Calculations on the MoS2(0001) (P6_3/mmc)/Cu2CdGeTe4(103) (I-42m) interface with r2SCAN+rVV10 with HSE06 band edges yield a hole barrier from MoS2 into Cu2CdGeTe4 of -0.840 eV and an electron barrier from Cu2CdGeTe4 into MoS2 of 0.0807 eV.
Calculations on the BaTiO3(11-20) (R3m)/Ba2ZrO4(001) (I4/mmm) interface with r2SCAN+rVV10 with HSE06 band edges yield a hole barrier from BaTiO3 into Ba2ZrO4 of -1.24 eV and an electron barrier from Ba2ZrO4 into BaTiO3 of -2.19 eV.
Calculations on the Ba2OTe(001) (P4/nmm)/KI(100) (Fm-3m) interface with r2SCAN+rVV10 with HSE06 band edges yield a hole barrier from Ba2OTe into KI of 1.45 eV and an electron barrier from KI into Ba2OTe of -0.847 eV.
Calculations on the RbCl(110) (Fm-3m)/SnS2(0001) (P-3m1) interface, lattice match 2 with r2SCAN+rVV10 with HSE06 band edges yield a hole barrier from RbCl into SnS2 of 0.129 eV and an electron barrier from SnS2 into RbCl of 4.14 eV.
Calculations on the LaCuOSe(102) (P4/nmm)/BaCu2O2(001) (I4_1/amd) interface with r2SCAN+rVV10 with HSE06 band edges yield a hole barrier from LaCuOSe into BaCu2O2 of 0.618 eV and an electron barrier from BaCu2O2 into LaCuOSe of 0.657 eV.
Calculations on the GaN(11-20) (P6_3mc)/Si3N4(10-10) (P31c) interface with r2SCAN+rVV10 with HSE06 band edges yield a hole barrier from GaN into Si3N4 of -0.474 eV and an electron barrier from Si3N4 into GaN of -3.42 eV. In experiments on the interface of GaN with Si3N4, the conduction band offset is 2.5 eV (Si3N4's edge is the higher, MBE film, in situ XPS). In experiments on the interface of Si3N4 with GaN, the valence band offset is 0.5 eV (Si3N4's edge is the higher).
With r2SCAN+rVV10 with HSE06 band edges, we obtain for the SrGd2O4(001) (Pnma)/Sc4C3(110) (I-43d) interface (remark: 4f levels left out) a hole barrier from SrGd2O4 into Sc4C3 of -3.67 eV and an electron barrier from Sc4C3 into SrGd2O4 of 0.451 eV.
Calculations on the K2PdCl4(111) (P4/mmm)/Cu3AsS4(110) (Pmn2_1) interface with r2SCAN+rVV10 with HSE06 band edges yield a hole barrier from K2PdCl4 into Cu3AsS4 of -1.94 eV and an electron barrier from Cu3AsS4 into K2PdCl4 of 0.137 eV.